HSE06 on r²SCAN geometries run on low-density amorphous structure of InGaZnO4 at 4.75 grams per cubic centimetre, O atom (bonded to 2 In, 1 Ga and 1 Zn; 2.71 Å from the defect) at an O vacancy (charge 0; the missing O was bonded to 2 Ga and 1 Zn; nearest metals Ga at 2.1 Å, Ga at 2.4 Å, Zn at 2.6 Å, In at 3.6 Å and In at 3.6 Å) (remark: such values missed their lab check; a learned potential made the glass) finished: ¹⁷O quadrupole coupling constant (C_Q) = -3.81 MHz